[rev-vdW-DF2] CHCNH2 on Al/Cu-terminated θ-CuAl2(101): minimum adsorbate–surface C–Al distance = 1.97 Å, minimum adsorbate–surface C–Cu distance = 2.14 Å, r(C–H) within the adsorbate = 1.10 Å, adsorbate C–C bond length = 1.40 Å, r(C–N) within the adsorbate = 1.35 Å, r(N–H) within the adsorbate = 1.02 Å
[r2SCAN+rVV10] CF2 adsorbed on a fluorinated α-Al2O3(1-102) surface bearing 8.2 terminal F/nm² and 8.2 bridging F/nm², molecular adsorbate, areal density 0.82 nm⁻² (remark: the surface is metastable, as it has a lower form; a bond of the surface opens): shortest C-Al bond length between adsorbate and surface = 2.10 Å, largest C-F bond length change upon adsorption = -0.036 Å
[rev-vdW-DF2] Cp adsorbed on Al-terminated Ni2Al3(10-11): minimum adsorbate–surface C–Al distance = 2.04 Å, longest C-C bond length in the adsorbate = 1.56 Å
[rev-vdW-DF2] CH3C(C)NC(CH2)NC(CH2)CH2 adsorbed on the Al/Cu-terminated (001) surface of η2-CuAl, indexed with b < c < a: minimum adsorbate–surface C–Al distance = 1.91 Å, minimum adsorbate–surface C–Cu distance = 2.15 Å, minimum adsorbate–surface N–Al distance = 1.96 Å, longest C-C bond length in the adsorbate = 1.50 Å, longest carbon-nitrogen bond length in the adsorbate = 1.41 Å